First-principles data

r2SCAN+rVV10 on rescaled r2SCAN geometries run on WSi₂ [#139], C bound to the W vacancy, C in 5-fold Si coordination (remark: not checked against measurements) finished: binding energy E_b between the vacancy and the C interstitial (zero-point vibrations omitted, positive if binding is favourable) = 2.01 eV, zero-point-corrected vacancy binding energy E_bind of interstitial C (ZPE from r2SCAN, positive when binding is favorable) = 2.02 eV
RPBE on rescaled r2SCAN geometries run on NiSi₂ [#225], C bound to the Si vacancy, C adjacent to 4 Si, after one Ni hops from its regular site into the Si vacancy (remark: not checked against measurements) finished: binding energy E_b between the vacancy and the C interstitial (zero-point vibrations omitted, positive if binding is favourable) = 0.89 eV, zero-point-corrected vacancy binding energy E_bind of interstitial C (ZPE from r2SCAN, positive when binding is favorable) = 0.90 eV